Au<sub>2</sub>ScO<sub>4</sub> [C2/c] | r²SCAN | elastic constant (C11): 254 GPa | elastic constant (C12): 121 GPa | elastic constant (C13): 140 GPa | elastic constant (C22): 222 GPa | elastic constant (C23): 116 GPa | elastic constant (C33): 261 GPa
KCdB3O6 [C2/c] | r²SCAN | elastic constant (C44): 6.4 GPa | elastic constant (C55): 12.1 GPa | elastic constant (C66): 18.0 GPa | elastic constant (C15): 19.1 GPa | elastic constant (C25): 4.4 GPa | elastic constant (C35): -2.1 GPa
Mg<sub>3</sub>Zn<sub>3</sub>As<sub>4</sub> [Cm] | r²SCAN | elastic constant (C44): 34.3 GPa | elastic constant (C55): 31.8 GPa | elastic constant (C66): 23.3 GPa | elastic constant (C15): 2.5 GPa | elastic constant (C25): 5.2 GPa | elastic constant (C35): -11.6 GPa
K<sub>2</sub>Be(SeO<sub>4</sub>)<sub>2</sub>·2H<sub>2</sub>O [P2<sub>1</sub>/c] | r²SCAN | elastic constant (C46): 1.2 GPa
Mg<sub>2</sub>TiGeN<sub>4</sub> [Pmn2<sub>1</sub>] | r²SCAN | elastic constant (C11): 283 GPa | elastic constant (C12): 111 GPa | elastic constant (C13): 105 GPa | elastic constant (C22): 263 GPa | elastic constant (C23): 106 GPa | elastic constant (C33): 212 GPa
Ag<sub>2</sub>Al<sub>2</sub>TeSe<sub>3</sub> [C2] | r2SCAN+rVV10 | elastic constant (C11): 75.1 GPa | elastic constant (C12): 48.2 GPa | elastic constant (C13): 45.2 GPa | elastic constant (C22): 72.5 GPa | elastic constant (C23): 51.3 GPa | elastic constant (C33): 82.1 GPa
FeS<sub>6</sub>F<sub>2</sub> [P-1] | r2SCAN+rVV10 | elastic constant (C44): 23.5 GPa | elastic constant (C55): 11.1 GPa | elastic constant (C66): 6.0 GPa | elastic constant (C14): 5.9 GPa | elastic constant (C15): -0.5 GPa | elastic constant (C16): -5.3 GPa
Ba<sub>3</sub>Ga<sub>2</sub>Sn<sub>4</sub> [C2/m] | r²SCAN | elastic constant (C44): 42.9 GPa | elastic constant (C55): 26.8 GPa | elastic constant (C66): 19.8 GPa | elastic constant (C15): -14.6 GPa | elastic constant (C25): 4.9 GPa | elastic constant (C35): -2.5 GPa
Hf<sub>4</sub>Cu<sub>2</sub>S [C2/m] | r²SCAN | elastic constant (C46): 11.6 GPa
BaSc<sub>2</sub>Bi<sub>2</sub> [I4/mmm] | r2SCAN+rVV10 | elastic constant (C11): 70.0 GPa | elastic constant (C12): 28.3 GPa | elastic constant (C13): 26.1 GPa | elastic constant (C33): 61.5 GPa | elastic constant (C44): 18.5 GPa | elastic constant (C66): 17.4 GPa
Re<sub>4</sub>Al<sub>11</sub> [P-1] | r²SCAN | elastic constant (C11): 270 GPa | elastic constant (C12): 91.5 GPa | elastic constant (C13): 94.7 GPa | elastic constant (C22): 309 GPa | elastic constant (C23): 95.7 GPa | elastic constant (C33): 321 GPa
MgZn<sub>3</sub>Ga [P2<sub>1</sub>/m] | r²SCAN | elastic constant (C46): -23.1 GPa